The F-O pair (F<sub>O</sub>–O<sub>i</sub>) in hexagonal lanthanum(III) oxide (space group P-3m1) was studied in PBE0 (remark: F_O–O_i(-1) has rearranged away from the named sites), where its binding energy of the complex (energy cost of separating the pair) for (F<sub>O</sub>-O<sub>i</sub>)[-] from F<sub>O</sub>[+] + O<sub>i</sub>[2-] equals 1.20 eV.
Within r²SCAN with HSE06 band edges, Be on Si's site in BaBe2Si2O7 (space group Pmn21) (remark: further charges may be stable) is found to have a zero-phonon energy for electron capture at a centre of charge -1 of 4.71 eV, a Franck–Condon relaxation energy on electron trapping by the -1 charge state of 1.59 eV, a mean phonon energy ħω for electron capture at q = -1 of 81 meV, a lower bound on the Huang–Rhys factor S for electron capture in charge state -1 of 19.7, a classical energy barrier to non-radiative electron capture by the defect in charge state -1 of 1.53 eV and an E<sub>em</sub> (radiative e⁻ capture, initial charge -1) of 3.12 eV.